decomposition of surface-bound CH₃Br to surface-bound CH₃ and bromine adatom on Mo(111) by optB88-vdW//rev-vdW-DF2 (remark: the same calculation in rev-vdW-DF2 missed its lab check) -> activation energy from the adsorbed reactant 0.09 eV, transition-state energy relative to the gas-phase reactant -0.65 eV
BN* + * → B* + N* on Si-terminated tetragonal MoSi₂(112), with * a surface site by optB88-vdW//rev-vdW-DF2 (remark: the same calculation in rev-vdW-DF2 missed its lab check; the surface itself rearranges) -> activation energy from the adsorbed reactant 1.31 eV
Al(CH₃)BrCl_ad → Al(CH₃)Cl_ad + Br_ad on Al-terminated γ-TiAl (110) by r²SCAN+rVV10//rev-vdW-DF2 (remark: the same calculation in rev-vdW-DF2 missed its lab check; the slab's lower magnetic state isn't used) -> activation energy from the adsorbed reactant 0.15 eV, transition-state energy relative to the gas-phase reactant -1.74 eV
surface reaction CH₂N* → HCN* + H* on the Si-terminated MnP-type RhSi(011) surface (axes b < a < c) by r²SCAN+rVV10//rev-vdW-DF2 (remark: the same calculation in rev-vdW-DF2 missed its lab check) -> activation energy from the adsorbed reactant 0.92 eV
the reaction Ta(HCl)N* → TaN* + HCl* on N-terminated ε-TaN(10-11) by RPBE//rev-vdW-DF2 (remark: freeing the products takes more than this barrier; only an estimate, as no saddle converged; a reactant or product has no intact minimum) -> activation energy from the adsorbed reactant 0.01 eV
elementary step C₂H₅* → CH₃* + CH₂* on TiN(100) with mixed N/Ti termination by RPBE//rev-vdW-DF2 -> activation energy from the adsorbed reactant 2.65 eV
scission of surface-bound CCCCC into surface-bound CCCC and a carbon adatom on Rh(111) by RPBE//rev-vdW-DF2 -> activation energy from the adsorbed reactant 1.14 eV
surface reaction SiBr₂Cl(ads) → SiBrCl(ads) + Br(ads) on C49-TiSi₂(021) with Si termination (lattice parameters a < c < b) by optB88-vdW//rev-vdW-DF2 (remark: the same calculation in rev-vdW-DF2 missed its lab check) -> activation energy from the adsorbed reactant 0.47 eV
decomposition of chemisorbed or physisorbed CH₃CHCH to surface-bound CH₂CHCH and H on Al/Ir-terminated IrAl(110) by rev-vdW-DF2 (remark: this method missed its lab check) -> activation energy from the adsorbed reactant 0.97 eV
decomposition of surface-bound CO₂ to surface-bound CO and oxygen adatom on Ir(211) by optB88-vdW//rev-vdW-DF2 (remark: the same calculation in rev-vdW-DF2 missed its lab check) -> activation energy from the adsorbed reactant 0.39 eV, transition-state energy relative to the gas-phase reactant -0.22 eV
the reaction Al(C2H5)3* → Al(C2H5)2* + C2H5* on Al-terminated RuAl(100) precovered with 15.8 O per nm², 1.07 nm² cell by r²SCAN+rVV10//rev-vdW-DF2 (remark: the same calculation in rev-vdW-DF2 missed its lab check on clean surfaces' barriers; the surface itself rearranges; an adsorbed state may be short-lived; it may split as it lands; may include a further rebuilding of the surface) -> activation energy from the adsorbed reactant 0.16 eV
surface reaction CH₂CCC(ads) → CH₂C(ads) + C2(ads) on Ni/Si-terminated NiSi(111) with preadsorbed Si at a coverage of 13.0 nm⁻², in-plane cell area 1.16 nm² by rev-vdW-DF2 (remark: this method missed its lab check on clean surfaces' barriers; the surface itself rearranges) -> activation energy from the adsorbed reactant 1.52 eV, reverse reaction barrier with respect to separately adsorbed products 1.20 eV
the reaction Al(N(CH3)2)2Cl* → Al(N(CH3)2)Cl* + N(CH3)2* on Al/Ni-terminated NiAl(110) by r²SCAN+rVV10//rev-vdW-DF2 (remark: the same calculation in rev-vdW-DF2 missed its lab check; close to its periodic image, so may depend on the cell's size) -> activation energy from the adsorbed reactant 0.87 eV, transition-state energy relative to the gas-phase reactant -2.00 eV
decomposition of surface-bound CH₃CHCHC to surface-bound CH₂CHCHC and hydrogen adatom on Ru(0001) by RPBE//rev-vdW-DF2 -> activation energy from the adsorbed reactant 0.48 eV
Mo(NH₂)Br* → Mo(NH₂)* + Br* on the Mo/N-terminated β-Mo₂N(001) surface by optB88-vdW//rev-vdW-DF2 (remark: the same calculation in rev-vdW-DF2 missed its lab check; the program warned about an electronic state) -> activation energy from the adsorbed reactant 0.60 eV
the reaction EtCpH* → (EtCp)* + H* on Ni-terminated δ-Ni2Si(100) (axes b < a < c), EtCpH: 1-ethylcyclopentadiene by RPBE//rev-vdW-DF2 -> activation energy from the adsorbed reactant 0.85 eV, transition-state energy relative to the gas-phase reactant 0.10 eV